Computed values

[DFT-PBEsol] trigonal LaY2NO2 [No. 164], on the lattice of LaSc2NO2: resistivity ρ at 300 K = 10.8 micro-ohm cm
[DFT-r2SCAN] orthorhombic La2Ir2Zn [No. 71]: resistivity ρ at 300 K = 50.0 micro-ohm cm
[DFT-PBEsol] cubic HfTiMoCu [No. 216]: resistivity ρ at 300 K = 18.8 micro-ohm cm
[DFT-PBEsol] hexagonal MoVB4 [No. 191]: resistivity ρ at 300 K = 22.8 micro-ohm cm
[DFT-r2SCAN] cubic Cu2As [No. 225]: resistivity ρ at 300 K = 11.6 micro-ohm cm
[DFT-r2SCAN] hexagonal Ti3ZnN2 [No. 194]: resistivity ρ at 300 K = 51.1 micro-ohm cm
[DFT-r2SCAN] cubic CaAu5 [No. 216]: resistivity ρ at 300 K = 30.4 micro-ohm cm
[DFT-r2SCAN] tetragonal Y3Ru2Ga [No. 123]: resistivity ρ at 300 K = 12.4 micro-ohm cm
[DFT-PBEsol] orthorhombic La2PdPt [No. 38], on the lattice of La2PdCu: resistivity ρ at 300 K = 18.7 micro-ohm cm
[DFT-PBEsol] BaZnGa [P63/mmc]: resistivity ρ at 300 K = 45.3 micro-ohm cm
[DFT-PBEsol] orthorhombic SrCaCuGa [No. 38]: resistivity ρ at 300 K = 30.1 micro-ohm cm
[DFT-r2SCAN] orthorhombic HfTaW4 [No. 65]: resistivity ρ at 300 K = 9.4 micro-ohm cm
[DFT-PBEsol] tetragonal La3Zn2 [No. 139]: resistivity ρ at 300 K = 81.6 micro-ohm cm
[DFT-r2SCAN] PtCd5 [P-62m]: resistivity ρ at 300 K = 8.8 micro-ohm cm
[DFT-r2SCAN] MoB2 [I41/amd]: resistivity ρ at 300 K = 32.7 micro-ohm cm [lab value: MoB2 (hexagonal, P6/mmm): resistivity 45 μΩ cm]
[DFT-PBEsol] tetragonal MoAl [No. 129]: resistivity ρ at 300 K = 15.4 micro-ohm cm
[DFT-PBEsol] orthorhombic W3Nb [No. 25]: resistivity ρ at 300 K = 40.9 micro-ohm cm
[DFT-r2SCAN] monoclinic TaRh [No. 11]: resistivity ρ at 300 K = 23.6 micro-ohm cm
[DFT-PBEsol] HfTiAuCu [P4mm]: resistivity ρ at 300 K = 17.1 micro-ohm cm
[DFT-PBEsol] hexagonal TiMoN2 [No. 174], on the lattice of ZrMoN2 (remark: doubtful): resistivity ρ at 300 K = 44.5 micro-ohm cm
[DFT-r2SCAN] tetragonal BaRhSnGe2 [No. 107], on the lattice of BaNiSnGe2: resistivity ρ at 300 K = 21.7 micro-ohm cm
[DFT-r2SCAN] ε-Ti2N: resistivity ρ at 300 K = 23.4 micro-ohm cm
[DFT-PBEsol] rhombohedral SrC6 [No. 166]: resistivity ρ at 300 K = 14.0 micro-ohm cm
[DFT-r2SCAN] tetragonal AgPd [No. 129], 2 + 2 superlattice: resistivity ρ at 300 K = 3.8 micro-ohm cm
[DFT-PBEsol] tetragonal Rh2PdAl3 [No. 123]: resistivity ρ at 300 K = 9.9 micro-ohm cm
[DFT-PBEsol] Au2Pt [Immm]: resistivity ρ at 300 K = 2.7 micro-ohm cm
[DFT-r2SCAN] trigonal Ir2Si3 [No. 164]: resistivity ρ at 300 K = 22.2 micro-ohm cm
[DFT-r2SCAN] Ti2MoGa2 [C2/m]: resistivity ρ at 300 K = 59.3 micro-ohm cm
[DFT-PBEsol] tetragonal Sc2P [No. 129]: resistivity ρ at 300 K = 36.6 micro-ohm cm
[DFT-PBEsol] cubic ZrCuPdAl [No. 216], on the lattice of ZrIrPdAl: resistivity ρ at 300 K = 51.5 micro-ohm cm
[DFT-r2SCAN] trigonal PdAuIn2 [No. 164]: resistivity ρ at 300 K = 8.9 micro-ohm cm
[DFT-r2SCAN] TaMo4CN4 [P3m1]: resistivity ρ at 300 K = 38.2 micro-ohm cm